DFT results

compound  symmetry  theory  theoretical band gap with spin-orbit coupling [eV]
monoclinic La₈IrSn₂  #12  r²SCAN  0.00
tetragonal ScPt₆Cu  #123  r²SCAN  0.00
hexagonal ZnSn  #194  r²SCAN  0.00
Sr3PdSn3Bi2  P-62m  HSE06  0.00
monoclinic La₂BiO₅  #14  HSE06  0.09
rhombohedral Ca₃PdPt₈  #160  r²SCAN  0.00
Y2IrSi2  P4/mbm  r²SCAN  0.00
rhombohedral AuSn₂Sb  #160  HSE06  0.00
tetragonal TaIr₄Al₅  #123  r²SCAN  0.00
cubic NbFeIrAl  #216  r²SCAN  0.00
LaScTe2  R-3m  r²SCAN+rVV10  0.00
orthorhombic HfTiFe₂  #63  r²SCAN  0.00